| Formula | Space group | Functional | Remark | E_f [eV per atom] | experiment |
|---|---|---|---|---|---|
| PtTiMoS6 | P3m1 | HSE06 | doubtful: it includes the strain energy of another functional's geometry | -0.8 | - |
| Pd4Pt3 | Imm2 | PET-OMat-S (machine-learned potential) | - | 0.0 | - |
| InGa2AuP4 | P-42m | HSE06 | doubtful: it includes the strain energy of another functional's geometry | -0.2 | - |
| Sc2Rh4Au2B | I4/mmm | r2SCAN | - | -0.8 | - |
| N-Nb2O5 | C2/m | LDA | doubtful: it includes the strain energy of another functional's geometry | -3.0 | Nb2O5 (phase not stated): formation enthalpy -462.96 kcal/mol (298 K) |
| Rb2Au6SnPb | R3m | PBEsol | - | -0.1 | - |
| Ti2MgB6 | P6/mmm | GAM | - | -0.5 | - |
| NiPt2Hf3Si3 | P3m1 | r2SCAN | - | -1.0 | - |